Calculated properties

compound & case & theory & result \\
\hline
gas-phase reaction Ag(acnac) → Ag + acnac & acnac: 4-methylamino-3-penten-2-onato & PBE0-D3(BJ) & Ag-N bond distance to the departing ligand in the reactant complex 2.136 Å; Ag-O bond distance to the departing ligand in the reactant complex 2.163 Å; sum of Wiberg-Mayer bond orders to the leaving ligand 0.60; Bader charge of the leaving ligand in the reactant -0.62 e; vertical electronic dissociation energy (unrelaxed fragments) 267 kJ/mol \\
gas-phase reaction AgCl(py) → AgCl + pyridine & py: pyridine & PBE0-D3(BJ) & Ag-N bond distance to the departing ligand in the reactant complex 2.133 Å; sum of Wiberg-Mayer bond orders to the leaving ligand 0.29; relaxed force constant of the bond that breaks 122 N/m; Bader charge of the leaving ligand in the reactant 0.15 e; vertical electronic dissociation energy (unrelaxed fragments) 138 kJ/mol \\